We ran GGA-PBEsol on Ag substituting for Al in wurtzite AlN (space group P63mc) (1 in 36) and found that its substitution energy is 7.7 eV.